Within vdW-DF2, ordered Cs0.5K0.5CdAs0.75P0.25 [Cm, no. 8] (remark: doubtful: it includes the strain energy of another functional's geometry) is found to have an alloy formation enthalpy from the P-3m1 parent compounds CsKCd2P2 and CsKCd2As2 of 2.794 meV/atom.